Computed values

We ran optB86b-vdW on a bilayer of GaSe-type GaInS2 (S-In-Ga-S from the bottom) on PtSe2 in AbC CbbC stacking (bottom-up stacking notation, uppercase anions, strained into a commensurate 1×1 cell) (remark: not checked against measurements; sensitive to the choice of valence shells) and found that its energy relative to AbC AccA stacking is 85.36 meV per unit cell and its interlayer spacing d (between the facing atomic planes) is 3.668 Å.

When a bilayer of GaSe-type GaInS2 (S-Ga-In-S from the bottom) on ZrS2 midway between AbC AccA and AbC BaaB stacking (bottom-up stacking notation, uppercase anions, strained into a commensurate 1×1 cell) is calculated with DFT-LDA (remark: not checked against measurements), the energy relative to AbC AccA stacking is 21.93 meV per unit cell, the interlayer spacing d (between the facing atomic planes) is 3.013 Å and the electrostatic potential difference (vacuum above minus vacuum below) is -359.3 mV.